Calculated properties

[HSE] Nb_S in free-standing monolayer 2H-MoS2: thermodynamically stable charge state with the Fermi level at mid-gap = 0.00 e, maximum stable charge state = 1 e, smallest stable q (signed) = 0.00 e
[r²SCAN+rVV10] Co interstitial inside the layer of free-standing monolayer 2H-WSe2: thermodynamically stable charge state with the Fermi level at mid-gap = 0.00 e
[dielectric-dependent range-separated hybrid r²SCAN] Co_W with an adjacent S vacancy in freestanding single-layer 2H-WS2: thermodynamically stable charge state with the Fermi level at mid-gap = 0.00 e, maximum stable charge state = 1 e, smallest stable q (signed) = -1 e